witherite (BaCO3) (space group Pnma), gap: HSE06, wavelength: 589, thickness: 500 by an independent-particle absorption spectrum (r2SCAN, shifted to HSE06's gap) => theoretical absorption onset relative to the band gap 0.95 eV, index of refraction n for 589 nm light 1.66, birefringence Δn at 589 nm 0.153 [experimental value: refractive index = 1.6 (witherite, powder, pigment, direction-averaged), size of the birefringence = 0.148 (witherite, single crystal, at 589 nm)]
MoAl2O6 (space group P4_2/mnm), gap: HSE06, wavelength: 589, thickness: 500 by an independent-particle absorption spectrum (r2SCAN, shifted to HSE06's gap) => theoretical absorption onset relative to the band gap 0.91 eV, index of refraction n for 589 nm light 2.45, birefringence Δn at 589 nm 0.148
β-K2SO4-type Tl2SeO4, gap: G0W0, wavelength: 589, thickness: 500 by an independent-particle absorption spectrum (r2SCAN+rVV10, shifted to G0W0's gap) => theoretical absorption onset relative to the band gap 0.01 eV, index of refraction n for 589 nm light 1.98, birefringence Δn at 589 nm 0.034 [experimental value: refractive index = 1.964 (at 589 nm, greatest principal value)]
Mo2MgO4 (space group Fd-3m), gap: HSE06, wavelength: 589, thickness: 500 by an independent-particle absorption spectrum (r2SCAN+U, shifted to HSE06's gap) => theoretical absorption onset relative to the band gap 0.28 eV, index of refraction n for 589 nm light 2.30, birefringence Δn at 589 nm 0.012
Rb3CuO2 (space group P21/c), gap: HSE06, wavelength: 589, thickness: 500 by an independent-particle absorption spectrum (r2SCAN, shifted to HSE06's gap) => theoretical absorption onset relative to the band gap 0.57 eV, index of refraction n for 589 nm light 1.82, birefringence Δn at 589 nm 0.024
Nb8CuLi23O32 (space group Cm), gap: HSE06, wavelength: 589, thickness: 500 by an independent-particle absorption spectrum (r2SCAN, shifted to HSE06's gap) => theoretical absorption onset relative to the band gap 0.16 eV, index of refraction n for 589 nm light 2.02, birefringence Δn at 589 nm 0.051
Ag4HgGe2S7 (space group Cc), gap: HSE06, wavelength: 589, thickness: 500 by an independent-particle absorption spectrum (r2SCAN, shifted to HSE06's gap) => theoretical absorption onset relative to the band gap 0.08 eV, index of refraction n for 589 nm light 2.83, birefringence Δn at 589 nm 0.120
SrIn2O4 (space group Pnma), gap: HSE06, wavelength: 589, thickness: 500 by an independent-particle absorption spectrum (r2SCAN, shifted to HSE06's gap) => theoretical absorption onset relative to the band gap 0.31 eV, index of refraction n for 589 nm light 2.02, birefringence Δn at 589 nm 0.032
PtBa2O3 (space group Imm2), gap: HSE06, wavelength: 589, thickness: 500 by an independent-particle absorption spectrum (r2SCAN, shifted to HSE06's gap) => theoretical absorption onset relative to the band gap 0.60 eV, index of refraction n for 589 nm light 2.43, birefringence Δn at 589 nm 0.311
Re3Se4Br (space group P21/c), gap: G0W0, wavelength: 589, thickness: 500 by an independent-particle absorption spectrum (r2SCAN+rVV10, shifted to G0W0's gap) => theoretical absorption onset relative to the band gap 0.11 eV, index of refraction n for 589 nm light 3.41, birefringence Δn at 589 nm 0.284
InAlO3 (space group P63/mmc), gap: HSE06, wavelength: 589, thickness: 500 by an independent-particle absorption spectrum (r2SCAN, shifted to HSE06's gap) => theoretical absorption onset relative to the band gap 0.34 eV, index of refraction n for 589 nm light 1.87, birefringence Δn at 589 nm 0.042
olivine-type MnCaGeO4, gap: HSE06, wavelength: 589, thickness: 500 by an independent-particle absorption spectrum (r2SCAN+U, shifted to HSE06's gap) => theoretical absorption onset relative to the band gap 0.82 eV, index of refraction n for 589 nm light 1.80, birefringence Δn at 589 nm 0.063